Computed values

PON in I212121, (001) surface by r²SCAN → γ_surf 1.42 J m⁻²
orthorhombic KSrYF6 in Imm2 by r²SCAN → volumetric mass density 3.92 g/cc, E_coh 5.41 eV per atom
monoclinic NaTaTe2 in Cm by r²SCAN+rVV10 → formation energy -0.61 eV per atom
hexagonal InGaO3 in P63/mmc by evGW0 → calculated energy gap 3.84 eV; vs experiment: InGaO3 (β-Ga2O3 type, C2/m): band gap = 3.3 eV (approximate)